{"compound": "hydroxylated monoclinic HfO2(-111) with terminal and bridging OH densities of 2.3 and 2.3 nm⁻² respectively", "system": "gain peak (mostly the O-H stretch of OH bonded to two Hf) in the infrared difference spectrum (after less before, reacting groups only, field normal to the surface, 20 cm-1 line width) of the step O-MoF5* + H2O → O-MoF4(OH)* + HF (earlier: MoF6 binds at O-H and loses F as HF), 1.3 nm² cell", "method": "r2SCAN+rVV10", "remark": "such values missed their lab check in r2SCAN+rVV10; other bonds also changed, which the equation doesn't show; the product may have lower forms", "harmonic wavenumber [cm-1]": 3846}
{"compound": "quartz-type GeO2", "system": "Si_Ge–Al_Ge pair, charge +1, spin 1, about C1 symmetry, nucleus: O with 1 Al at 1.84 Å and 1 Ge at 1.86 Å, with the most spin", "method": "DD-PBE0 on HSE06 geometries", "isotropic ¹⁷O hyperfine coupling a [MHz]": -29.3, "axial ¹⁷O hyperfine coupling b (A∥ = a + 2b) [MHz]": -67.4, "quadrupole coupling eQVzz/h of ¹⁷O [MHz]": -14.4, "net spin on the atom (in its Voronoi cell) [electrons]": 0.914}